First-principles data

With r²SCAN+rVV10//rev-vdW-DF2, we obtain for the reaction Ru(Me-amd)2* + H* → Ru(Me-amd)* + HMe-amd* on Al/Ru-terminated RuAl(110) (HMe-amd: N,N'-dimethylacetamidine, Me-amd: N,N'-dimethylacetamidinate) (remark: this method puts whole depositions too far uphill; the slab's lower magnetic state isn't used) a reaction energy for separately adsorbed reactants and products of 1.01 eV.
With ωB97M-V/SMD//B3LYP-D4, we obtain for the initial TS of Si-N bond breaking in Si(NHSiH3)(OH)2-NHSiH3 (silicon nitride cluster model) by OH⁻ in the presence of N(CH3)4⁺ in aqueous solution (3 further explicit waters, etchant at 1 mol/L, its parts already together, associative path; at this point: Si-O forms) a Wiberg bond index of the Si–N bond to the leaving group of 0.75, a charge of the central Si in Knizia's intrinsic atomic orbital scheme of 1.81 e, a q_IAO(leaving N) of -1.19 e and a Si-O Wiberg bond order (forming bond) of 0.14.
Calculations on a Ga atom (bonded to 4 O; 2.85 Å from the defect) at interstitial H (charge +1; as a hydroxyl; nearest metals Zn at 2.4 Å, In at 2.5 Å, Zn at 2.5 Å, Ga at 2.6 Å and Zn at 2.7 Å) in amorphous 3:2:1 indium-gallium-zinc oxide with HSE06 on r²SCAN geometries (remark: such values missed their lab check; a learned potential made the glass) yield a gallium-71 quadrupolar coupling C_Q of 11.0 MHz.
With optB86b-vdW on r²SCAN geometries, we obtain for tungsten diffusion via vacancies in MoP [No. 187] (substitutional on the Mo site, paired with V_Mo) (remark: not checked against measurements; a structure wasn't relaxed in its final electronic state; activation energies built on it missed their lab check) a migration energy in the (001) plane of 4.33 eV, an E_m (3D), upper bound of 5.64 eV and an energy of the highest solute–vacancy exchange transition state above the lowest-energy solute–vacancy pair of 4.33 eV.
Calculations on the reactant complex of the gas-phase ligand exchange WH3Cl2 + AlH3 → WH4Cl + AlH2Cl (doublet) with ωB97M-V//ωB97X-D3(BJ) (remark: not checked against measurements; strong spin-orbit coupling is left out) yield a ΔH(298 K) relative to separated reactants of -136.0 kJ mol⁻¹.
With PBEsol (partly with r²SCAN force constants) + T-matrix and Boltzmann transport, we obtain for interstitial B in diamond-cubic Ge [Fd-3m] (charge -1, no free-carrier scattering, 1e20 defects/cm³, 300 K, relaxation-time approximation) (remark: the same calculation in r2SCAN missed its lab check on dopants that give free carriers; rough, as its electronic state depends on the k-points; the host's gap nearly or wholly closes in this functional; sensitive to a small gap between the defect's levels) a frequency below which phonons contribute 50% of κ_L of 0.81 THz and a phonon mean free path at 50% cumulative thermal conductivity of 970 nm.
With TASK, we obtain for near-interface H interstitial in Al2O3/Ge(001) (2.2 Å into the Ge from interface 2, the lower (001) face of Ge against Al2O3, bonded to 1 O at charge +1, bonded to 1 Ge at charge -1) (remark: one site in one model; its depth differs with its charge; the same calculation in HSE06 missed its lab check) a U_eff (q = 0) of -1.10 eV.
Calculations on the lithium–nitrogen complex (Li_{i}–N_{O}) in wurtzite ZnO (charge +1, spin 1/2, about Cs symmetry, nucleus: N with 4 Zn at 1.96 to 2.18 Å, part of the defect and with the most spin) with r²SCAN on HSE06 geometries (remark: in a test radical the isotropic part was over 25% off the all-electron value) yield an isotropic hyperfine parameter A_iso of ¹⁴N of 45.5 MHz and a dipolar hyperfine coupling T of ¹⁴N (A∥ = A_iso + 2T) of 30.9 MHz.
Calculations on the reaction Ga(C2H5)3(g) → Ga(C2H5)2* + C2H5* (dissociative adsorption; Ga(C2H5)2 goes to the Sb atom and C2H5 to the In atom) at two bonded surface atoms (bare In and bare Sb) on clean InSb (110) facet (in-plane supercell area 1.80 nm²) with rev-vdW-DF2//r²SCAN+rVV10 (remark: r2SCAN+rVV10 missed its lab check on barriers) yield an E_a (relative to the adsorbed state) of 0.30 eV, an E_TS relative to separated reactants of -0.41 eV, a reverse barrier height E_b,rev of 0.45 eV and an overall reaction barrier, maximum energy rise from any state to a subsequent state of 0.30 eV.
Calculations on the molybdenum–gallium complex (MoIn–GaIn) in cubic In2O3 (charge +2, spin 1/2, on the In site with 6 O at a mean 2.19 Å and the In site with 6 O at a mean 2.19 Å, about C1 symmetry, nucleus: O with 1 Mo at 1.95 Å and 3 In at 2.29 to 2.32 Å, 1.95 Å from the atom with the most spin) with DD-PBE0 on HSE06 geometries yield an isotropic ¹⁷O hyperfine constant A_iso of -3.19 MHz, a ¹⁷O dipolar hyperfine coupling T (A∥ = a_iso + 2T) of -7.77 MHz, a C_Q(¹⁷O) of 2.46 MHz and a net unpaired spin inside the atomic Voronoi polyhedron of 0.050 electrons.
With RPBE//r²SCAN+rVV10, we obtain for the reaction 1/2 O2(g) → O(surface) on O-adsorbed Rh(111) (θ = 4.0 O/nm², initially adsorbate-free surface) (0.75 nm² slab cell) (remark: r2SCAN+rVV10 missed its lab check; r2SCAN+rVV10's magnetism here may be an artefact) an avg. reaction energy, zero to current coverage of -1.71 eV and an average reaction energy from 1.3 per nm² to this coverage of -1.69 eV.
With DD-RSH-CAM, we obtain for gold incorporated on the indium sublattice (AuIn) in ordered In0.75Al0.25As [No. 215] (ordered alloy) (remark: a charge may not be stable) a lowest stable charge state q of -2 e.
Calculations on the aqueous cleavage of the Ti-O bond of Ti(OSiH3)2(OH)-OSiH3 (a cluster model of a silicate of Ti) by H2O2 (keeping its O-O bond) (3 further explicit waters, etchant at 1 mol/L, a path on which the metal first binds the new group) with ωB97M-V/SMD//B3LYP-D4 (remark: this method missed its lab check; the metal has fewer neighbors than in many solids, so may react far more easily than its film; the metal may hold too few waters; ωB97M-V's barriers on metals are below measured ones; forms with a further bridge, which can be much lower, were left out) yield a largest free energy barrier at 25 °C measured from the reactants or any preceding minimum of 44.8 kJ mol⁻¹ and a common logarithm of the transition-state theory (TST) rate per bond per second in 1 molar etchant at 25 °C of 4.9.
With r²SCAN with a full core hole, we obtain for an O atom (neighbours Zn at 1.88 Å (which has 3 O), Zn at 1.90 Å (4 O), Zn at 1.92 Å (4 O); 3.35 Å from the defect) at an O vacancy (charge 0; the missing O was bonded to 4 Zn; nearest metals Zn at 1.6 Å, Zn at 1.7 Å, Zn at 1.8 Å, Zn at 2.0 Å and Zn at 3.4 Å) in amorphous In-Zn mixed oxide with a molar In-to-Zn ratio of 1:5 (remark: such values missed their lab check; a learned potential made the glass) a shift in the O K-edge absorption threshold with respect to the same atom without the defect of -0.49 eV and an E_centroid(with defect) − E_centroid(without defect) for the same atom's O K-edge absorption of -0.17 eV.
With DFT-r2SCAN, we obtain for an O atom (bonded to 1 In and 2 Ga; 3.93 Å from the defect) at interstitial H (charge -1; as H on metal; nearest metals In at 1.8 Å, In at 2.0 Å, Ga at 2.7 Å, Ga at 2.9 Å and Ga at 3.0 Å) in amorphous In-Ga mixed oxide with a molar In-to-Ga ratio of 1:2 (remark: not checked against measurements; a learned potential made the glass; usually not the lowest form at this charge; without the cell's charged background, about 0.2 eV higher per unit of positive charge; with the core hole its sign may differ) an O 1s binding energy shift in the initial-state approximation, relative to the O mean in the pristine film of -1.09 eV and an O 1s BE shift (initial state only, same atom, defective minus pristine) of -0.23 eV.
Calculations on gaseous WF5(NiPr2) (name: (diisopropylamido)pentafluorotungsten) with r²SCAN-D4//ωB97X-D3(BJ) (remark: not checked against measurements; the ion is at best metastable) yield an adiabatic ionization energy (AIE) of 8.63 eV.
Calculations on an O atom (bonded to 1 Ga and 3 Zn; 3.32 Å from the defect) at an O vacancy holding one H (charge -1; as H on metal; the missing O was bonded to 1 Ga and 3 Zn; nearest metals Ga at 1.7 Å, Zn at 1.9 Å, Zn at 2.1 Å, Zn at 2.3 Å and Ga at 3.5 Å) in amorphous Ga-Zn oxide (Ga:Zn = 1:2) with DFT-r2SCAN (remark: such values missed their lab check; a learned potential made the glass; metals trap two of the electrons, and in HSE06 such forms are almost never as stable as charge +1) yield an oxygen-17 quadrupolar coupling C_Q of 2.65 MHz and an electric field gradient asymmetry parameter of 0.77.
With DFT-HSE06, we obtain for a near-interface V_Ge at pseudomorphic Ge on the (001) face of Si (Δz = 2.2 Å into Ge from interface 1, site with coordination 4 (all Ge)) (remark: one site in one model; this method missed its lab check) a -1/-2 CTL with respect to the VBM of Si of 1.26 eV and a depth of the (-1/-2) transition level below the Si conduction band edge of -0.13 eV.
With r²SCAN ΔSCF on HSE06 geometries, we obtain for a Ge atom (bonded to 5 O at 1.75 to 2.00 Å; 3.3 Å from the defect's centre; 2.9 Å into the amorphous GeO2 from the interface) at interstitial H (charge -1; 0.1 Å into the amorphous GeO2 from the interface) in a stack of GeO2 on Ge(001) (remark: atoms' shifts narrowly missed their lab check; one small model of the interface; includes a wider rearrangement of the stack; atoms move off their sites; includes this model's interface dipole) a germanium 2p core-electron binding energy relative to its average inside the Ge with the defect absent of 1.60 eV.
Calculations on copper incorporated on the silicon sublattice (CuSi) in zinc-blende SiC (N↑ − N↓ equivalent to 2 μB at q = -1 and 1 μB at q = -2) with HISS (remark: the spin is unsure; such values missed their lab check) yield a vertical emission energy for radiative electron capture at charge state -1 of 0.27 eV, a vertical defect-to-conduction-band transition energy, initial charge -2 of 0.88 eV, a vertical PL energy, valence band hole captured by the defect at q = -2 of 1.88 eV and an E_abs for hole photoemission to the valence band from q = -1 (vertical) of 2.48 eV.
Calculations on the reaction Te-O + H2O → Te-OH + H-O of one molecule with one Te-O bond in TeO2 (amorphous) (for one representative 2.13 Å Te–O bond, attacked Te coordinated by 4 O, leaving O by 2 Te, Te–O–Te angle 132°) with rev-vdW-DF2 on r²SCAN+rVV10 geometries (remark: barely checked against measurements; a learned potential made the glass; probably about 0.2 eV too low, to judge by coupled cluster on molecules) yield an E(TS) − E(free molecule) − E(empty glass) of 1.22 eV.
Calculations on Ge on Ga's site next to a vacancy of N in wurtzite GaN [P63mc] (charge +1, spin 1/2, about C3v symmetry, nucleus: Ga with 4 N at 1.94 to 1.97 Å, 3.23 Å from the atom with the most spin, mean of 3 alike) with r²SCAN on HSE06 geometries yield a ⁶⁹Ga quadrupolar coupling constant C_Q of 11.3 MHz and a net unpaired spin inside the atomic Voronoi polyhedron of 0.008 electrons.
With r²SCAN on r²SCAN+rVV10 geometries, we obtain for an isolated slab with 6 metal-atom layers built from bulk ferroelectric Pca21 ZrO2 in the (100) orientation (top and bottom surfaces each losing 1 O per 26 Å² cell and gaining 2 Cl per O lost, polar direction c) (remark: not checked against measurements; the bare film is only metastable) a reaction energy relative to the bare film per O replaced by 2 Cl, consuming HCl and releasing H2O (negative if favorable) of -0.858 eV.
With r²SCAN on HSE06 geometries, we obtain for Cl on O's site next to Cl on O's site in α-Al2O3 [R-3c] (charge +1, spin 1/2, about C1 symmetry, nucleus: O with 4 Al at 1.80 to 2.01 Å, 1.8 Å from the atom with the most spin) (remark: this charge is never the stable one) a net unpaired spin inside the atomic Voronoi polyhedron of 0.036 electrons.